Computed values

crystal; space group; system; method; direction-averaged hole mass from G0W0 [m_0]
wurtzite beryllium monoxide; P63mc, #186; start: r²SCAN, carriers: holes; G0W0@r2SCAN, with spin-orbit coupling where it matters, averaged at 300 K, over all directions; 1.56